Simulation summary

The initial uptake of tetrakis(dimethylamido)hafnium after the inhibitor chlorotrimethylsilane (100 Pa; a layer with a one-molecule gap in each cell wherever it stays) on bare W(110) versus amorphous Si3N4 with 4.3 NH2 and 4.3 NH per nm² (precursor at 10 Pa) was studied in transition-state theory on r²SCAN+rVV10 (no better than guessing on published processes) (remark: this method missed its lab check on sticking probabilities; first steps on ideal surfaces, not a film's selectivity; one patch of a glass that a learned potential made; the slab has a lower form; this approach missed its lab check on selectivity; uptake on W(110) may be too high), where its orders of magnitude by which uptake on W(110) is faster than on Si₃N₄ at 150 °C equals 0.8, its orders of magnitude by which uptake on W(110) is faster than on Si₃N₄ at 250 °C equals 2.3 and its orders of magnitude by which uptake on W(110) is faster than on Si₃N₄ at 350 °C equals 3.5.